Simulation summary

Crystal & System & Method & Remark & Result \\
\hline
*CHCHC → *CCHC + *H over Ru(0001) & - & r2SCAN+rVV10//rev-vdW-DF2 & not checked against measurements & reaction energy relative to isolated adsorbed species, without coadsorbate interactions 0.06 eV \\
*BHBr$_{2}$ → *BHBr + *Br over Mo(321) & - & RPBE//rev-vdW-DF2 & not checked against measurements & reaction energy relative to isolated adsorbed species, without coadsorbate interactions -1.05 eV \\
α-cristobalite SiO2(101) with 4.9 single silanols per nm² & etch step F2(g) → F (near the surface, with no covalent bond to it) + F (on the site's own Si), with none of the surface's bonds parted, where F isn't free, but shares its unpaired electron with O, 2.1 Å away (the first reaction of F2 near the Si-O back bond of (*O)3SiF), 1.63 nm² cell & rev-vdW-DF2//r2SCAN+rVV10 & not checked against measurements; its electronic state is in doubt & ΔE from the separated reactants to the product 0.52 eV \\
N–Si bond scission of SiN* to N* + Si* over Ir(211) & - & rev-vdW-DF2 & not checked against measurements & reaction energy relative to isolated adsorbed species, without coadsorbate interactions -0.59 eV \\